With r2SCAN+rVV10, we obtain for a neutral Ge atom on Ga's site in H-terminated GaN(0001) (H on three top atoms in four, 1.05 nm² cell) (remark: the polar slab has an unscreened field; the reference has a trapped carrier, so it depends on that one's depth) a Bader charge of the Ge atom (in the top atomic layer (a covered site)) of 1.88 e, a Bader charge of the Ge atom (in the top atomic layer (a threefold site)) of 1.50 e, a Bader charge of the Ge atom (in the third atomic layer) of 2.06 e and a Bader charge of the Ge atom (in the fifth atomic layer) of 2.06 e.

Calculations on germanium replacing antimony (GeSb) in InSb-I with r2SCAN+rVV10 yield a Bader charge of the Ge atom (defect charge -1) of -0.51 e.

With r²SCAN, we obtain for germanium replacing gallium (GeGa) in cubic GaAs a Bader charge of the Ge atom (defect charge +1) of 0.54 e.

Calculations on Ge_B next to an adsorbed H atom in freestanding single-layer h-BN with HSE06 (remark: such sites, shapes and spins missed their lab check) yield a Bader charge of the Ge atom (charge -1) of 0.56 e, a distance from the H atom to its nearest neighbour, N (charge -1) of 1.01 Å and a Bader charge of the H atom (charge -1) of 0.44 e.